Ti<sub>2</sub>V<sub>2</sub>Mn<sub>2</sub>FeCo in P4mm
functional: PBEsol
formation energy: -0.34 eV per atom

InGaAl₂N₄ in P4̄m2, #115
functional: PET-OMat-S (machine-learned potential)
formation energy: -0.80 eV per atom

BaAl<sub>2</sub>SnO<sub>6</sub> in Imm2
functional: PBE
formation energy: -2.36 eV per atom

MgCdW<sub>2</sub>O<sub>8</sub> in P2
functional: revTPSS
remark: doubtful: it includes the strain energy of another functional's geometry
formation energy: -2.05 eV per atom